Computed values

We ran r²SCAN on an O atom (bonded to 3 In; 1.52 Å from the defect) at interstitial H (charge +1; as a hydroxyl; nearest metals In at 2.6 Å, In at 2.7 Å, In at 2.7 Å, In at 2.9 Å and In at 2.9 Å) in In$_{2}$O$_{3}$ in the amorphous state (remark: not checked against measurements; a learned potential made the glass; without the cell's charged background, about 0.2 eV higher per unit of positive charge; with the core hole its sign may differ) and found that its initial-state O 1s binding-energy shift (relative to its element's mean in the defect-free film) is 0.25 eV and its initial-state O 1s binding-energy shift (relative to the same atom without the defect) is 0.43 eV.
When an O atom (bonded to 3 In and 1 Zn; 3.72 Å from the defect) at interstitial H (charge -1; as a hydroxyl; nearest metals Zn at 2.4 Å, Zn at 2.4 Å, Zn at 2.5 Å, In at 2.5 Å and In at 3.1 Å) in amorphous In-Zn oxide (In:Zn = 5:1) is calculated with r²SCAN (remark: not checked against measurements; a learned potential made the glass; metals trap two of the electrons, and in HSE06 such forms are almost never as stable as charge +1; includes a lasting rearrangement of the glass; without the cell's charged background, about 0.2 eV higher per unit of positive charge; with the core hole its sign may differ), the initial-state O 1s binding-energy shift (relative to its element's mean in the defect-free film) is 0.27 eV and the initial-state O 1s binding-energy shift (relative to the same atom without the defect) is 0.04 eV.
When an O atom (bonded to 3 Ga; 2.89 Å from the defect) at interstitial H (charge +1; as a hydroxyl; nearest metals Ga at 2.3 Å, Ga at 2.5 Å, Ga at 2.6 Å, In at 2.8 Å and In at 2.9 Å) in amorphous In-Ga oxide (In:Ga = 1:2) is calculated with r²SCAN (remark: not checked against measurements; a learned potential made the glass; without the cell's charged background, about 0.2 eV higher per unit of positive charge; with the core hole its sign may differ), the initial-state O 1s binding-energy shift (relative to its element's mean in the defect-free film) is 0.20 eV and the initial-state O 1s binding-energy shift (relative to the same atom without the defect) is 0.16 eV.
We ran r²SCAN on an O atom (bonded to 1 Ga and 2 Zn; 2.84 Å from the defect) at interstitial H (charge -1; as H on metal; nearest metals Ga at 1.6 Å, Zn at 1.8 Å, Ga at 2.9 Å, Ga at 3.2 Å and In at 3.4 Å) in amorphous mixed oxide of indium, gallium and zinc in the atomic proportions 3:2:1 (remark: not checked against measurements; a learned potential made the glass; usually not the lowest form at this charge; without the cell's charged background, about 0.2 eV higher per unit of positive charge; with the core hole its sign may differ) and found that its initial-state O 1s binding-energy shift (relative to its element's mean in the defect-free film) is -0.18 eV and its initial-state O 1s binding-energy shift (relative to the same atom without the defect) is 0.03 eV.
When an O atom (bonded to 1 Ga and 3 Zn; 3.14 Å from the defect) at an O vacancy holding two H (charge +2; as one H on metal and a hydroxyl; the missing O was bonded to 2 Ga and 1 Zn; nearest metals Ga at 1.8 Å, Zn at 2.2 Å, Ga at 2.9 Å, Zn at 3.1 Å and Ga at 3.2 Å) in a-Ga-Zn-O (cation ratio Ga:Zn = 1:1) is calculated with r²SCAN (remark: not checked against measurements; a learned potential made the glass; without the cell's charged background, about 0.2 eV higher per unit of positive charge; with the core hole its sign may differ), the initial-state O 1s binding-energy shift (relative to its element's mean in the defect-free film) is 1.06 eV and the initial-state O 1s binding-energy shift (relative to the same atom without the defect) is 0.45 eV.
We ran r²SCAN on an O atom (bonded to 4 Zn; 2.85 Å from the defect) at an O vacancy with one H 2.5 Å away (charge -1; as H on metal; the missing O was bonded to 1 In and 3 Zn; the metals nearest to the vacant site are In at 1.6 Å, Zn at 1.8 Å, Zn at 1.8 Å, Zn at 2.1 Å and In at 3.4 Å) in a-In-Zn-O (cation ratio In:Zn = 1:2) (remark: not checked against measurements; a learned potential made the glass; it may ionize in a larger cell; metals trap two of the electrons, and in HSE06 such forms are almost never as stable as charge +1; without the cell's charged background, about 0.2 eV higher per unit of positive charge; with the core hole its sign may differ) and found that its initial-state O 1s binding-energy shift (relative to its element's mean in the defect-free film) is -0.07 eV and its initial-state O 1s binding-energy shift (relative to the same atom without the defect) is -0.27 eV.
We ran r²SCAN on an O atom (bonded to 4 Zn; 3.06 Å from the defect) at an O vacancy (charge +2; the missing O was bonded to 2 Ga and 1 Zn; nearest metals Zn at 2.3 Å, Ga at 2.9 Å, Ga at 2.9 Å, Zn at 3.0 Å and Zn at 3.2 Å) in a-Ga-Zn-O (cation ratio Ga:Zn = 1:5) (remark: not checked against measurements; a learned potential made the glass; includes a lasting rearrangement of the glass; without the cell's charged background, about 0.2 eV higher per unit of positive charge; with the core hole its sign may differ) and found that its initial-state O 1s binding-energy shift (relative to its element's mean in the defect-free film) is 0.20 eV and its initial-state O 1s binding-energy shift (relative to the same atom without the defect) is 0.05 eV.
We ran r²SCAN on an O atom (bonded to 1 In and 2 Ga; 3.08 Å from the defect) at an O vacancy holding one H (charge -1; as H on metal; the missing O was bonded to 3 Ga and 1 Zn; nearest metals Ga at 1.5 Å, Ga at 1.8 Å, Zn at 2.2 Å, Ga at 2.4 Å and Zn at 3.4 Å) in amorphous mixed oxide of indium, gallium and zinc in the atomic proportions 1:4:1 (remark: not checked against measurements; a learned potential made the glass; it may ionize in a larger cell; metals trap two of the electrons, and in HSE06 such forms are almost never as stable as charge +1; without the cell's charged background, about 0.2 eV higher per unit of positive charge; with the core hole its sign may differ) and found that its initial-state O 1s binding-energy shift (relative to its element's mean in the defect-free film) is -0.20 eV and its initial-state O 1s binding-energy shift (relative to the same atom without the defect) is -0.09 eV.
We ran r²SCAN on an O atom (bonded to 1 Ga and 3 Zn; 3.94 Å from the defect) at interstitial H (charge -1; as a hydroxyl; nearest metals Ga at 2.3 Å, Ga at 2.5 Å, Ga at 2.5 Å, Zn at 3.0 Å and Zn at 3.5 Å) in amorphous Ga-Zn oxide (Ga:Zn = 1:2) (remark: not checked against measurements; a learned potential made the glass; metals trap two of the electrons, and in HSE06 such forms are almost never as stable as charge +1; without the cell's charged background, about 0.2 eV higher per unit of positive charge; with the core hole its sign may differ) and found that its initial-state O 1s binding-energy shift (relative to its element's mean in the defect-free film) is 0.69 eV and its initial-state O 1s binding-energy shift (relative to the same atom without the defect) is -0.02 eV.
We ran r²SCAN on an O atom (bonded to 1 In and 2 Zn; to 2 In and 2 Zn without the defect; 2.84 Å from the defect) at an O vacancy with one H 2.2 Å away (charge -1; as H on metal; the missing O was bonded to 1 In and 2 Ga; the metals nearest to the vacant site are Ga at 1.0 Å, Ga at 1.8 Å, In at 2.7 Å, In at 3.0 Å and Zn at 3.4 Å) in amorphous mixed oxide of indium, gallium and zinc in the atomic proportions 2:1:1 (remark: not checked against measurements; a learned potential made the glass; metals trap two of the electrons, and in HSE06 such forms are almost never as stable as charge +1; without the cell's charged background, about 0.2 eV higher per unit of positive charge; with the core hole its sign may differ) and found that its initial-state O 1s binding-energy shift (relative to its element's mean in the defect-free film) is -0.22 eV and its initial-state O 1s binding-energy shift (relative to the same atom without the defect) is -0.15 eV.
When an O atom (bonded to 1 In, 1 Ga and 1 Zn; 3.30 Å from the defect) at an O vacancy (charge +2; the missing O was bonded to 4 Zn; nearest metals Zn at 2.1 Å, Zn at 2.6 Å, Zn at 2.8 Å, Zn at 2.9 Å and Ga at 3.5 Å) in amorphous In-Ga-Zn oxide (In:Ga:Zn = 1:3:6) is calculated with r²SCAN (remark: not checked against measurements; a learned potential made the glass; without the cell's charged background, about 0.2 eV higher per unit of positive charge; with the core hole its sign may differ), the initial-state O 1s binding-energy shift (relative to its element's mean in the defect-free film) is 0.30 eV and the initial-state O 1s binding-energy shift (relative to the same atom without the defect) is 0.26 eV.
We ran r²SCAN on an O atom (bonded to 2 In and 1 Ga; 3.63 Å from the defect) at interstitial H (charge +1; as a hydroxyl; nearest metals Ga at 2.4 Å, In at 2.6 Å, In at 2.7 Å, In at 2.9 Å and In at 3.1 Å) in amorphous In-Ga oxide (In:Ga = 3:1) (remark: not checked against measurements; a learned potential made the glass; without the cell's charged background, about 0.2 eV higher per unit of positive charge; with the core hole its sign may differ) and found that its initial-state O 1s binding-energy shift (relative to its element's mean in the defect-free film) is 0.48 eV and its initial-state O 1s binding-energy shift (relative to the same atom without the defect) is 0.06 eV.
We ran r²SCAN on an O atom (bonded to 2 Ga and 1 Zn; 3.56 Å from the defect) at an O vacancy holding one H (charge +1; as H on metal; the missing O was bonded to 3 Ga; nearest metals Ga at 1.9 Å, Ga at 2.0 Å, Ga at 2.3 Å, Ga at 3.4 Å and Ga at 3.4 Å) in a-Ga-Zn-O (cation ratio Ga:Zn = 5:1) (remark: not checked against measurements; a learned potential made the glass; without the cell's charged background, about 0.2 eV higher per unit of positive charge; with the core hole its sign may differ) and found that its initial-state O 1s binding-energy shift (relative to its element's mean in the defect-free film) is 0.01 eV and its initial-state O 1s binding-energy shift (relative to the same atom without the defect) is 0.18 eV.
We ran r²SCAN on an O atom (of a hydroxyl; neighbours In at 2.18 Å (which has 6 O), In at 2.23 Å (5 O), In at 2.32 Å (5 O); H at 0.998 Å; 1.0 Å from the defect) at interstitial H (charge +1; as a hydroxyl; nearest metals In at 2.6 Å, Ga at 2.7 Å, In at 2.7 Å, In at 2.9 Å and In at 3.0 Å) in amorphous mixed oxide of indium, gallium and zinc in the atomic proportions 3:1:1 (remark: not checked against measurements; a learned potential made the glass; without the cell's charged background, about 0.2 eV higher per unit of positive charge; with the core hole its sign may differ) and found that its initial-state O 1s binding-energy shift (relative to its element's mean in the defect-free film) is 1.17 eV and its initial-state O 1s binding-energy shift (relative to the same atom without the defect) is 1.46 eV.
When an O atom (bonded to 1 In and 2 Ga; 3.53 Å from the defect) at interstitial H (charge +1; as a hydroxyl; nearest metals Ga at 2.4 Å, Ga at 2.7 Å, Ga at 2.7 Å, Ga at 3.4 Å and In at 3.5 Å) in amorphous mixed oxide of indium, gallium and zinc in the atomic proportions 2:3:1 is calculated with r²SCAN (remark: not checked against measurements; a learned potential made the glass; without the cell's charged background, about 0.2 eV higher per unit of positive charge; with the core hole its sign may differ), the initial-state O 1s binding-energy shift (relative to its element's mean in the defect-free film) is 0.47 eV and the initial-state O 1s binding-energy shift (relative to the same atom without the defect) is 0.13 eV.
We ran r²SCAN on an O atom (bonded to 1 In and 3 Zn; 3.86 Å from the defect) at interstitial H (charge -1; as a hydroxyl; nearest metals Zn at 2.6 Å, Zn at 2.6 Å, In at 2.6 Å, In at 2.8 Å and In at 2.8 Å) in amorphous mixed oxide of indium, gallium and zinc in the atomic proportions 2:1:3 (remark: not checked against measurements; a learned potential made the glass; it may ionize in a larger cell; metals trap two of the electrons, and in HSE06 such forms are almost never as stable as charge +1; includes a lasting rearrangement of the glass; without the cell's charged background, about 0.2 eV higher per unit of positive charge; with the core hole its sign may differ) and found that its initial-state O 1s binding-energy shift (relative to its element's mean in the defect-free film) is -0.17 eV and its initial-state O 1s binding-energy shift (relative to the same atom without the defect) is 0.24 eV.
When an O atom (bonded to 4 Ga; to 3 Ga without the defect; 3.25 Å from the defect) at interstitial H (charge -1; as a hydroxyl; nearest metals Ga at 2.4 Å, Ga at 2.5 Å, Ga at 2.7 Å, Ga at 3.3 Å and Ga at 3.3 Å) in Ga$_{2}$O$_{3}$ in the amorphous state is calculated with r²SCAN (remark: not checked against measurements; a learned potential made the glass; metals trap two of the electrons; includes a lasting rearrangement of the glass; without the cell's charged background, about 0.2 eV higher per unit of positive charge; with the core hole its sign may differ), the initial-state O 1s binding-energy shift (relative to its element's mean in the defect-free film) is -0.58 eV and the initial-state O 1s binding-energy shift (relative to the same atom without the defect) is -0.48 eV.
When an O atom (bonded to 1 In, 1 Ga and 1 Zn; 2.83 Å from the defect) (the lower in shift of 2 such) at an O vacancy holding two H (charge 0; as two H on metals; the missing O was bonded to 3 In and 1 Ga; nearest metals Ga at 1.9 Å, In at 2.3 Å, In at 2.4 Å, In at 2.8 Å and Zn at 3.3 Å) in underdense amorphous InGaZnO$_{4}$ of density 5.53 g/cm³ is calculated with r²SCAN (remark: not checked against measurements; a learned potential made the glass; includes a lasting rearrangement of the glass; with the core hole its sign may differ), the initial-state O 1s binding-energy shift (relative to its element's mean in the defect-free film) is -0.46 eV and the initial-state O 1s binding-energy shift (relative to the same atom without the defect) is 0.08 eV.
We ran r²SCAN on an O atom (bonded to 2 In and 2 Zn; 2.65 Å from the defect) at an O vacancy holding one H (charge +1; as H on metal; the missing O was bonded to 1 In and 3 Zn; nearest metals Zn at 1.7 Å, Zn at 2.2 Å, In at 2.2 Å, Zn at 2.5 Å and Zn at 3.2 Å) in amorphous In-Zn oxide (In:Zn = 1:3) (remark: not checked against measurements; a learned potential made the glass; without the cell's charged background, about 0.2 eV higher per unit of positive charge; with the core hole its sign may differ) and found that its initial-state O 1s binding-energy shift (relative to its element's mean in the defect-free film) is 0.59 eV and its initial-state O 1s binding-energy shift (relative to the same atom without the defect) is 0.42 eV.
We ran r²SCAN on an O atom (bonded to 3 In and 1 Ga; 3.00 Å from the defect) at an O vacancy with one H 2.8 Å away (charge -1; as H on metal; the missing O was bonded to 2 In, 1 Ga and 1 Zn; the metals nearest to the vacant site are In at 1.5 Å, In at 2.1 Å, Zn at 2.2 Å, Ga at 2.2 Å and Ga at 3.4 Å) in amorphous In-Ga-Zn oxide (In:Ga:Zn = 3:1:2) (remark: not checked against measurements; a learned potential made the glass; metals trap two of the electrons, and in HSE06 such forms are almost never as stable as charge +1; without the cell's charged background, about 0.2 eV higher per unit of positive charge; with the core hole its sign may differ) and found that its initial-state O 1s binding-energy shift (relative to its element's mean in the defect-free film) is -0.12 eV and its initial-state O 1s binding-energy shift (relative to the same atom without the defect) is 0.09 eV.
When an O atom (bonded to 1 In and 2 Ga; 2.78 Å from the defect) at interstitial H (charge -1; as H on metal; nearest metals Ga at 1.6 Å, In at 2.0 Å, Ga at 2.7 Å, In at 2.7 Å and Ga at 3.3 Å) in a-In-Ga-O (cation ratio In:Ga = 1:1) is calculated with r²SCAN (remark: not checked against measurements; a learned potential made the glass; usually not the lowest form at this charge; without the cell's charged background, about 0.2 eV higher per unit of positive charge; with the core hole its sign may differ), the initial-state O 1s binding-energy shift (relative to its element's mean in the defect-free film) is -0.35 eV and the initial-state O 1s binding-energy shift (relative to the same atom without the defect) is -0.15 eV.
When an O atom (bonded to 1 In, 1 Ga and 1 Zn; to 2 In, 1 Ga and 1 Zn without the defect; 2.86 Å from the defect) at interstitial H (charge -1; as a hydroxyl; nearest metals Ga at 2.7 Å, Zn at 2.7 Å, In at 2.8 Å, In at 3.0 Å and In at 3.2 Å) in amorphous mixed oxide of indium, gallium and zinc in the atomic proportions 10:1:1 is calculated with r²SCAN (remark: not checked against measurements; a learned potential made the glass; it may ionize in a larger cell; metals trap two of the electrons, and in HSE06 such forms are almost never as stable as charge +1; includes a lasting rearrangement of the glass; without the cell's charged background, about 0.2 eV higher per unit of positive charge; with the core hole its sign may differ), the initial-state O 1s binding-energy shift (relative to its element's mean in the defect-free film) is -0.43 eV and the initial-state O 1s binding-energy shift (relative to the same atom without the defect) is -0.88 eV.
We ran r²SCAN on an O atom (bonded to 2 In and 2 Zn; to 1 In and 3 Zn without the defect; 3.60 Å from the defect) at interstitial H (charge -1; as a hydroxyl; nearest metals In at 2.2 Å, In at 2.5 Å, Zn at 2.5 Å, In at 2.9 Å and Zn at 3.2 Å) in a-In-Zn-O (cation ratio In:Zn = 2:1) (remark: not checked against measurements; a learned potential made the glass; it may ionize in a larger cell; metals trap two of the electrons, and in HSE06 such forms are almost never as stable as charge +1; without the cell's charged background, about 0.2 eV higher per unit of positive charge; with the core hole its sign may differ) and found that its initial-state O 1s binding-energy shift (relative to its element's mean in the defect-free film) is 0.26 eV and its initial-state O 1s binding-energy shift (relative to the same atom without the defect) is 0.01 eV.
When an O atom (bonded to 1 Ga and 2 Zn; 3.03 Å from the defect) at an O vacancy (charge 0; the missing O was bonded to 1 In and 2 Zn; nearest metals Zn at 1.6 Å, Zn at 1.7 Å, In at 1.8 Å, Zn at 2.8 Å and In at 3.0 Å) in amorphous mixed oxide of indium, gallium and zinc in the atomic proportions 1:1:4 is calculated with r²SCAN (remark: not checked against measurements; a learned potential made the glass; with the core hole its sign may differ), the initial-state O 1s binding-energy shift (relative to its element's mean in the defect-free film) is -0.76 eV and the initial-state O 1s binding-energy shift (relative to the same atom without the defect) is -0.27 eV.